formula, space group, case, theory, remark, result
HfNbO4, P-421m, "neutral niobium vacancy, 24 atoms per supercell, pure elements as reference", DFT (r2SCAN), "doubtful: a missing or small moment may come from starting with too little spin, or none", formation energy 4.44 eV
LaCu2P2(100) surface, I4/mmm, 7.7 Å thick film, DFT-LDA, -, vacuum work function 4.42 eV
Zr2AuAl2, P4/mbm, -, DFT (r2SCAN), -, formation energy per atom -0.65 eV per atom
ZrIn2, -, "thin (001)-oriented layer, thickness of about 14 Å, with substitution of the outermost In by Sn", hybrid DFT (HSE06), -, calculated electronic band gap 0.00 eV
Fe4Al3, -, "thin (001)-oriented layer, around 10 Å thick, {100} surface in the parent cubic setting, substitutional Si on the outermost Al sites", DFT (r2SCAN), -, vacuum work function 4.53 eV
Cr4AlTe8(001) surface, F-43m, 11.1 Å thick film, HISS, -, calculated electronic band gap 0.00 eV
Cd5S3Se2, Immm, "(100) surface, 7.7 Å film", DFT (PBEsol), -, surface energy 0.59 J/m2
Ti2TaC2N(10-10) surface, P-3m1, 5.3 Å thick film, N12, -, density of states within about 0.2 eV of the Fermi energy 0.530 states/eV per atom
TaV5W6, -, "(001) film, about 13 Å thick ({110} on the underlying cubic axes)", hybrid DFT (HSE06), -, density of states within about 0.2 eV of the Fermi energy 0.683 states/eV per atom
RbLi2AsCl6, R-3, -, LAK, doubtful: it includes the strain energy of another functional's geometry, formation energy per atom -1.64 eV per atom
V5Cr3(110) surface, P4/mmm, 10.2 Å thick film, HSE12s, -, density of states within about 0.2 eV of the Fermi energy 0.671 states/eV per atom
Sn7Ge9, P3m1, "neutral germanium vacancy (site 9 of 9), 48-atom simulation cell", hybrid DFT (HSE06), -, calculated E_LUMO − E_HOMO 0.000 eV
ScInN2, P3m1, "calcium-on-scandium substitution (site 2 of 2), on 1 of 8 sublattice sites", r2SCAN+D3(BJ)-ATM, -, total spin moment per cell 1 μB; maximum atom-resolved spin moment 0.214 μB
PdCuZn2, P4/mmm, "platinum-on-palladium substitution, on 1 of 8 sublattice sites", r2SCAN+D3(BJ)-ATM, -, density of states within about 0.4 eV of the Fermi energy 0.306 states/eV per atom
scheelite-type ZrSiO4, -, "antimony-on-zirconium substitution, on 1 of 4 sublattice sites", DFT (PBEsol), doubtful, energy of substitution 7.88 eV
TaW3SSe7, Cm, "tellurium-on-selenium substitution (site 4 of 7), with 7.14% tellurium", r2SCAN+D3(BJ), "doubtful: the cells may differ in a second way, such as a distortion that only some of them made, so their differences needn't come from the stated change", density of states within about 0.4 eV of the Fermi energy 0.209 states/eV per atom
ZrTiV2N4, R3m, -, DFT-LDA, -, density of states within about 0.4 eV of the Fermi energy 0.601 states/eV per atom
CaFeNiSi2, I-4m2, -, mBEEF, -, density of states within about 0.4 eV of the Fermi energy 0.439 states/eV per atom
In3Se4, R-3m, "hafnium-on-indium substitution (6-fold site), on 1 of 12 sublattice sites", r2SCAN+D3(BJ), -, lattice constant a 4.030 Å; lattice parameter c 38.41 Å; average distance from the dopant site to its 6 nearest neighbors 2.701 Å; change in cell volume per atom 2.088 %
BaSrCu2Si2(11-20) surface, P-3m1, 4.1 Å thick film, PET-OMAD-S (machine-learned potential), -, surface energy 0.88 J/m2
RbK2LaBr6, R3, "barium-on-lanthanum substitution, on 1 of 4 sublattice sites", DFT (r2SCAN), -, energy of substitution 3.08 eV
K2ZnSi2O6, C2221, "P substituting for O (site 4 of 4), 1 in 24", r2SCAN+rVV10, doubtful: it includes the strain energy of another functional's geometry, energy of substitution 5.95 eV
Ag2CuAl2, R-3m, -, EAM (force field), -, Hill-averaged shear modulus GH 33.96 GPa; Young's modulus (Voigt–Reuss–Hill average) 92.16 GPa; c11 174.8 GPa; c12 89.91 GPa; c13 73.43 GPa; c33 149.3 GPa
Au6Ag2Ge, Cmmm, "(010) surface, 14.1 Å film", DFT (PBEsol), -, vacuum work function 5.07 eV
Se, -, "thin (001)-oriented layer, thickness of about 11 Å, with substitution of the outermost Se by S", DFT-LDA, -, vacuum work function 5.04 eV
Hf2Ti2Se5Te3, Pm, -, optPBE-vdW, -, density of states within about 0.4 eV of the Fermi energy 0.382 states/eV per atom
TcSi, P213, -, r2SCAN+SOC, -, density of states within about 0.4 eV of the Fermi energy 0.660 states/eV per atom
A15 Ta3Au, Pm-3n, "Na substituting for Au, 1 in 8", DFT-LDA, -, density of states within about 0.4 eV of the Fermi energy 1.087 states/eV per atom
SrAu3Sn2(110) surface, C2/m, 9.2 Å thick film, vdW-DF3-opt1, -, vacuum work function 3.74 eV
CsIn3, I-4m2, "germanium-on-indium substitution (5-fold site), with 5.56% germanium", TM, -, calculated E_LUMO − E_HOMO 0.000 eV
Co3C2Se2O10, C2/m, "neutral Co-on-Se antisite, 34-atom cell", hybrid DFT (HSE06), "doubtful: the cells may be in different spin or electronic states, so their differences needn't come from the stated change", calculated largest energy gap near the Fermi level 0.858 eV; calculated E_LUMO − E_HOMO 0.858 eV
InGaSTe, R3m, -, PET-MAD-S 1.6+D3(BJ) (machine-learned potential), -, c44 10.33 GPa; VRH Poisson's ratio 0.263